[DFT-r2SCAN] Sn2Si3Se6 [C2, No. 5]: mean distance between the silicon site and the 6 closest atoms = 2.733 Å